DFT results

Within r2SCAN+rVV10, ZnMg2S3 in Cmc2_1 is found to have an area-averaged γ of the equilibrium crystal shape (ECS) of 0.76 J m-2, a percentage of total facet area from the dominant form in the equilibrium morphology of 25 %, an equilibrium crystal shape (ECS) flatness of 1.02 and an E_f of a 5 nm nanoparticle of -1.281 eV atom⁻¹. Within r2SCAN+rVV10, the (001) surface of MnGe2Se4 in C2/m is found to have an E_surf of 0.42 J m-2. magnesium phosphate in P-1 was studied in r2SCAN meta-GGA, where its net magnetic moment μ equals 0.00 μB/atom. Y2Ge5 in Pmmn was studied in r2SCAN meta-GGA, where its bulk modulus K equals 80 GPa. Within DD-RSH-CAM, as a correction to r2SCAN, the (010) surface of La2W3O12 in C2/c is found to have an ionization energy (IE) calculated with the DD-RSH-CAM hybrid functional of 9.64 eV and an electron affinity (EA) from the DD-RSH-CAM hybrid functional of 2.70 eV. CdZn4Te5 in I-4 was studied in the study of doping limits (r2SCAN, against HSE06's band edges), where its VBM-referenced Fermi energy at the hole-doping limit equals -0.48 eV and its E_C − E_F at the n-type doping limit equals 0.18 eV. BaZnOTe in P63mc was studied in r2SCAN meta-GGA, where its shear modulus equals 24 GPa and its modulus of elasticity in tension equals 61 GPa. Within band alignment in G0W0 (on r2SCAN's bands), the (001) surface of Tl3LiO2 in C2/m (against: GaAs) (remark: the crystal distorts in a learned potential) is found to have a G0W0 ionization potential of 5.03 eV, an EA (G0W0) of 3.39 eV, a G0W0 conduction band offset relative to GaAs for the most stable surface of 0.77 eV, a G0W0 valence band offset (hole barrier) from GaAs at the most stable surface of -0.71 eV and a G0W0 limiting barrier height from GaAs of -0.71 eV.